First-principles data

A Fe interstitial in diamond (C) (net charge: +1, unpaired electrons: 1) was studied in r²SCAN + T-matrix (remark: not checked against measurements; leaves out scattering by the defect's spin or reorientation), where its phonon-scattering resonance frequency f_res equals 7.4 THz. An O interstitial in ZB GaAs (charge state q = 0) was studied in r²SCAN + T-matrix (remark: not checked against measurements; rough, as an atom is too loosely held to be harmonic; its structure depends on the supercell's size), where its phonon-scattering resonance frequency f_res equals 0.69 THz. Within r²SCAN + T-matrix, a C interstitial in c-Si (net charge: +1, unpaired electrons: 1) (remark: not checked against measurements; leaves out scattering by the defect's spin or reorientation) is found to have a phonon-scattering resonance frequency f_res of 2.6 THz. Within r²SCAN + T-matrix, H incorporated on the C sublattice in 3C-SiC (uncharged, unpaired electrons: 1, H shifted off its ideal site) (remark: not checked against measurements; leaves out scattering by the defect's spin or reorientation) is found to have a phonon-scattering resonance frequency f_res of 4.8 THz. Within PBEsol (partly with r²SCAN force constants) + T-matrix, Sb incorporated on the Ga sublattice in beta-Ga2O3 (oct. Ga site, charge state 0) (remark: not checked against measurements) is found to have a phonon-scattering resonance frequency f_res of 1.6 THz. Sn incorporated on the P sublattice in zinc-blende AlP (F-43m, cubic) (charge state -1) was studied in PBEsol (partly with r²SCAN force constants) + T-matrix (remark: not checked against measurements; the defect's scattering is probably a little low; a weak resonance can come from the cell's size), where its phonon-scattering resonance frequency f_res equals 2.1 THz. Sr on Al's site in alpha-Al2O3 (R-3c) (charge -1, Sr relaxed off the site) was studied in PBEsol (partly with r²SCAN force constants) + T-matrix (remark: not checked against measurements; the defect's scattering is probably a little low; a weak resonance can come from the cell's size), where its phonon-scattering resonance frequency f_res equals 3.6 THz. Interstitial As in diamond-cubic Ge (Fd-3m) (charge -1) was studied in r²SCAN + T-matrix (remark: not checked against measurements; rough, as an atom is too loosely held to be harmonic), where its phonon-scattering resonance frequency f_res equals 1.2 THz.